| Crystal | Symmetry | Case | measured | Theory | Remark | Result |
|---|---|---|---|---|---|---|
| CoAl11 | P-3m1 | Pt substituting for Co, 1 in 4 | - | MS-PBEl | doubtful | total spin moment per cell 2.219 μB |
| ilmenite NiTiO3 | R-3 | - | ordered moment 2.25 μB (ilmenite, for Ni) | r2SCAN meta-GGA | not the ground state | largest on-site spin moment 1.656 μB |
| ordered LaGa0.8Al0.2 | P4/mmm | (101) slab, 14.6 Å thick | - | r2SCAN meta-GGA | - | workfunction 3.22 eV |
| TiNbMo2Al12 | I4/mmm | neutral N interstitial, 32-atom cell | - | mBEEF | - | electronic density of states near the Fermi level (within about 0.4 eV) 0.286 states/eV per atom |